Simulation summary

crystal; system; theory; remark; ⁶⁷Zn NMR quadrupolar coupling parameter C_Q [MHz]; η_Q
amorphous InGaZnO4 quenched at 270 K/ps; "Zn atom (neighbours O at 2.06, 2.08, 2.26 and 2.31 Å; H at 1.67 Å; nearest metal Zn at 3.14 Å; 1.67 Å from the defect) at an O vacancy holding two H (charge 0; as two H on metals; the missing O was bonded to 2 In and 2 Zn; nearest metals Zn at 1.8 Å, Zn at 2.0 Å, In at 2.2 Å, Ga at 3.4 Å and Ga at 3.5 Å)"; LAK on r²SCAN geometries; "such values missed their lab check; a learned potential made the glass; includes a lasting rearrangement of the glass"; -19.3; 0.38